- Sr<sub>2</sub>InSbN<sub>4</sub> [C2/m], -0.75% biaxial strain in the (001) plane: PET-OMat-S (machine-learned potential) energy relative to the unstrained cell 1.117 meV/atom, mean in-plane stress, positive in tension -1.646 GPa
- Ba<sub>2</sub>SrTi<sub>3</sub>O<sub>9</sub> [Amm2], +1.2% biaxial strain in the (001) plane: PBEsol energy relative to the unstrained cell 3.746 meV/atom, mean in-plane stress, positive in tension 4.070 GPa
- ordered Ba<sub>0.8</sub>Ca<sub>0.2</sub>O [I4/mmm], +1.6% biaxial strain in the (100) plane, other dimensions held: rigid-ion Morse (force field) energy relative to the unstrained cell 4.311 meV/atom, mean in-plane stress, positive in tension 2.129 GPa
- FePtPdNi [Pmmm], -2.4% biaxial strain in the (001) plane: MACE-MPA-0 (machine-learned potential) energy relative to the unstrained cell 14.12 meV/atom, mean in-plane stress, positive in tension -7.490 GPa
- Ti<sub>6</sub>AlSiC<sub>4</sub> [P-6m2], +2% biaxial strain in the (0001) plane: MACE-MPA-0 (machine-learned potential) energy relative to the unstrained cell 12.63 meV/atom, mean in-plane stress, positive in tension 7.839 GPa
- GaAl4P5 [I-4m2], +1% biaxial strain in the (001) plane: PET-MAD-S 1.6 (machine-learned potential) energy relative to the unstrained cell 1.559 meV/atom, mean in-plane stress, positive in tension 1.206 GPa
- ordered Ge<sub>0.4</sub>Si<sub>0.6</sub> [R-3m], +3% biaxial strain in the (11-20) plane: GFN1-xTB (tight binding) energy relative to the unstrained cell 18.85 meV/atom, mean in-plane stress, positive in tension 4.203 GPa
- NaLiAl2O4 [C2/m], +2.4% shear strain between [001] and [010]: SevenNet-l3i5+D3(BJ) (machine-learned potential) energy relative to the unstrained cell 1.931 meV/atom, shear stress 2.923 GPa
- Si<sub>4</sub>Ge<sub>3</sub>C [P-43m], +2% biaxial strain in the (111) plane: PET-OMat-S (machine-learned potential) energy relative to the unstrained cell 8.901 meV/atom, mean in-plane stress, positive in tension 3.822 GPa
- YAl<sub>4</sub>N<sub>5</sub> [R-3m], -1% biaxial strain in the (10-10) plane: PBE energy relative to the unstrained cell 3.060 meV/atom, mean in-plane stress, positive in tension -5.025 GPa
- KBiHf<sub>2</sub>O<sub>6</sub> [Pmm2], -3% uniaxial strain along [010]: PBE energy relative to the unstrained cell 8.831 meV/atom, uniaxial stress, positive in tension -6.431 GPa
- LiCd<sub>5</sub>O<sub>3</sub>F<sub>5</sub> [R3m], -0.5% biaxial strain in the (0001) plane: PBEsol energy relative to the unstrained cell 0.280 meV/atom, mean in-plane stress, positive in tension -0.531 GPa
- Pt<sub>5</sub>Ni<sub>3</sub> [Cmm2], +2% biaxial strain in the (100) plane: MEAM (force field) energy relative to the unstrained cell 11.02 meV/atom, mean in-plane stress, positive in tension 6.381 GPa
- BaSrZrNbO<sub>6</sub> [P4mm], -1.2% biaxial strain in the (100) plane: PET-OMAD-S (machine-learned potential) energy relative to the unstrained cell 4.899 meV/atom, mean in-plane stress, positive in tension -4.825 GPa
- Fe<sub>4</sub>Co<sub>3</sub>Ni [Pmm2], +2% biaxial strain in the (010) plane, other dimensions held: SevenNet-l3i5 (machine-learned potential) energy relative to the unstrained cell 10.74 meV/atom, mean in-plane stress, positive in tension 8.172 GPa
- Rb<sub>2</sub>PbO<sub>3</sub> [Cmcm], +1.6% uniaxial strain along [100], other dimensions held: PBE+D3 energy relative to the unstrained cell 1.099 meV/atom, uniaxial stress, positive in tension 0.992 GPa
- Al2GaInO6 [Cm], +0.75% shear, axes [001] and [010]: MACE-MPA-0 (machine-learned potential) energy relative to the unstrained cell 0.042 meV/atom, shear stress 0.161 GPa
- Zr<sub>5</sub>C<sub>2</sub>N<sub>3</sub> [R-3m], -1.5% biaxial strain in the (0001) plane: PET-MAD-S 1.6 (machine-learned potential) energy relative to the unstrained cell 7.887 meV/atom, mean in-plane stress, positive in tension -6.827 GPa
- ordered LiCl<sub>0.75</sub>Br<sub>0.25</sub> [Cmmm], -2% uniaxial strain along [100]: PET-OMAD-S (machine-learned potential) energy relative to the unstrained cell 1.226 meV/atom, uniaxial stress, positive in tension -1.170 GPa
- KRbAu2 [Fm-3m], -2.4% biaxial strain in the (001) plane: PBE energy relative to the unstrained cell 3.233 meV/atom, mean in-plane stress, positive in tension -0.583 GPa
- zinc-blende CuCl [F-43m], +1.5% uniaxial strain along [110]: PET-OMAD-S+D3(BJ) (machine-learned potential) energy relative to the unstrained cell 0.219 meV/atom, uniaxial stress, positive in tension 0.296 GPa
- ZrCoBi [F-43m], +0.75% uniaxial strain along [110]: PET-OMAD-S (machine-learned potential) energy relative to the unstrained cell 0.556 meV/atom, uniaxial stress, positive in tension 1.185 GPa
- ordered Sn<sub>1.5</sub>Ge<sub>1.5</sub>N<sub>4</sub> [Pm], +2.25% biaxial strain in the (001) plane, other dimensions held: PBEsol energy relative to the unstrained cell 10.04 meV/atom, mean in-plane stress, positive in tension 5.456 GPa
- ordered Mg<sub>0.5</sub>Zn<sub>0.5</sub>O [P4/mmm], -0.75% biaxial strain in the (100) plane: rigid-ion Morse (force field) energy relative to the unstrained cell 1.197 meV/atom, mean in-plane stress, positive in tension -2.778 GPa